DFT results

* interstitial H in a stack of amorphous ZrO2 between TiN(001) electrodes with 5.2 more O per nm², 2.0 Å from the electrode's outer plane at interface 1, 8.6×10¹³ per cm²: HSE06 hybrid DFT (remark: one site in one model; not checked against measurements) defect formation energy for electrons exchanged with the electrode Fermi level, with respect to H$_2$ molecules -0.02 eV
* the gas-phase dissociative electron attachment e⁻ + InMe3(PMe3) → InMe3⁻ + PMe3: PBE0-D3(BJ)//ωB97X-D3(BJ) (remark: not checked against measurements) minimum energy thermochemically required for the reaction at 0 K 0.54 eV
* polar o-ZrO$_2$ with 6.25% of the cations replaced by Ce, film orientation (111), -3% biaxial strain, single quasi-random Zr$_{30}$Ce$_2$O$_{64}$ supercell, lowest unconstrained path located for switching 32 formula units: DFT-LDA (remark: not checked against measurements; the path passes a structure below both polar states) polarisation switching barrier 2.1 meV per formula unit
* (101)-oriented α-cristobalite SiO$_2$ with a single-silanol surface concentration of 4.9 × 10¹⁴ cm⁻², Hf atom (in Cl2HHfO2; bonded to 2 O and 2 Cl, and to 2 O of the surface) of the adsorbed product of the step O-HfCl3* + H2O2 → O-HfCl2(OOH)* + HCl (earlier: HfCl4 binds at O-H and loses Cl as HCl), adsorbate coverage of 0.61 per nm²: r2SCAN+rVV10 (remark: the product may have lower forms) height above the topmost non-hydrogen atom of the adsorbate-free surface 1.2 angstrom
* amorphous InGaZnO4 of low density (5.53 g/cm³), O atom (of a hydroxyl; neighbours In at 2.08 Å (which has 4 O), In at 2.15 Å (5 O); H at 0.981 Å; 0.98 Å from the defect) at an O vacancy holding two H (charge +2; as one H on metal and a hydroxyl; the missing O was bonded to 4 In; nearest metals In at 2.3 Å, In at 2.3 Å, In at 2.3 Å, In at 2.6 Å and Ga at 3.6 Å): r2SCAN meta-GGA (remark: not checked against measurements; a learned potential made the glass; without the cell's charged background, about 0.2 eV higher per unit of positive charge; with the core hole its sign may differ) initial-state ΔBE(O 1s) vs. the O mean in the defect-free film 0.53 eV, initial-state chemical shift of the O 1s XPS binding energy from the same atom's defect-free value 1.31 eV
* clean (110) surface of NiAl, F atom (bonded to Si, and to Al of the surface) of intact adsorbed SiMe3F, adsorbate coverage of 1.08 per nm²: r2SCAN ΔSCF on r2SCAN+rVV10 geometries (remark: its lab check passed, but had no case like this; the hole is probably overscreened in this small cell) BE(F 1s) relative to the Fermi edge with single-line experimental calibration 686.94 eV
* SiGe (F-43m) with P on 6.25% of the Si sites (1.5×10²¹ cm⁻³), ordered alloy, periodic array of neutral dopants, at the undoped r2SCAN lattice, no spin-orbit coupling: TASK on r2SCAN geometries (remark: not checked against measurements; the sampled k-points may miss some valleys) electron Fermi energy (E$_F$ − E$_c$) with the donors replaced by host atoms and their electrons compensated by jellium 0.376 eV
* the product complex of the gas-phase ligand exchange Pt(CH2CHCH2)2 + SiH2Cl2 → Pt(CH2CHCH2)Cl + SiH2ClCH2CHCH2, singlet: r2SCAN-D4//ωB97X-D3(BJ) (remark: not checked against measurements) enthalpy change from the free reactants at 298 K -39.4 kJ mol⁻¹